DFT results

Crystal; Symmetry; System; Method; Remark; Maximum zone-center phonon frequency (no LO-TO splitting) [cm⁻¹]; measured
Ga3NAs2; I-4m2; (001) plane strained biaxially by +1%; DFT-PBEsol; without LO-TO splitting; 424; -
In4GaN5; C2/m; -; PET-OMat-S (machine-learned potential); without LO-TO splitting; 534; -
NbNiSn; F-43m; external pressure of 1.5 GPa; DFT (LDA); without LO-TO splitting; 232; -
rutile SnO2; -; [001], [110] shear strain component = +2.4%; HISS; without LO-TO splitting; 815; unstrained SnO2 (rutile, P42/mnm): highest zone-centre phonon = 782 cm⁻¹ (single crystal, B2g)
BiSbIn2O6; Pmn21; uniaxially strained by +2% along [001], zero transverse strain; DFT-r2SCAN; without LO-TO splitting; 563; -
Sc3RhNi2; P4/mmm; -; DFT-PBEsol; without LO-TO splitting; 288; -
Ti5Ga; Cmmm; uniaxial strain ε = +1% along [001]; SevenNet-0 (machine-learned potential); "doubtful: it relaxed to a cell whose proportions differ from the given one's by over 8%; without LO-TO splitting"; 177; -
InGa4N2As3; R3m; -; PET-OMAD-S (machine-learned potential); without LO-TO splitting; 594; -